Task: estimate the r²SCAN+rVV10 result for the etch step (*O)3Ti(OH) + HF(g) → (*O)3TiF + H2O(g) (HF replacing OH; Ti in place of the reacting Si atom) on α-cristobalite SiO2(101) with 4.9 single silanols per nm² (1.63 nm² cell).
Answer: newly formed Ti–F bond distance in the product state 1.76 Å

Q: What does r²SCAN+rVV10 give for the etch step *TiF2 + *O + HF(g) + HF(g) → *TiF2-F + *O-H + HF(g) (HF splitting its H-F bond over TiF2 and O, with a second HF as the proton's relay) on fluorinated anatase TiO2(101), with 5.2 terminal F and 5.2 bridging F per nm² (1.16 nm² cell)?
A: The newly formed Ti–F bond distance in the product state is 1.77 Å and the newly formed O–H bond distance in the product state is 0.98 Å.